First-principles data

At the PBEsol level, BeCd2STe2 (I-4m2) shows a bulk modulus of 53 GPa.
According to MVS, Al₂Na₂Se₃S (P1) has a computed band gap of 4.16 eV.